{"formula": "wurtz-stannite Ag2CdGeS4", "case": "F atom occupying a S lattice site (FS), 2a site at x = 0, y = 0.38, z = 0.87, growth conditions giving the lowest defect formation energy", "xc": "r2SCAN with HSE06 band edges", "defect formation energy E^f for a mid-gap Fermi level [eV]": 0.86}
{"formula": "double perovskite Sr2MgUO6", "case": "Mg antisite on the U site (MgU), growth conditions giving the lowest defect formation energy", "xc": "r2SCAN with HSE06 band edges", "defect formation energy E^f for a mid-gap Fermi level [eV]": 4.65}
{"formula": "CaGe4O9", "sg": "C2", "case": "N on O's site, site 2a at 0 0.23 0, in the growth that favours it most", "xc": "r2SCAN with HSE06 band edges", "defect formation energy E^f for a mid-gap Fermi level [eV]": 2.72}
{"formula": "CdGaSbS", "sg": "#160", "case": "S antisite on the Sb site (SSb), growth conditions giving the lowest defect formation energy", "xc": "r2SCAN+rVV10 with HSE06 band edges", "defect formation energy E^f for a mid-gap Fermi level [eV]": 0.71}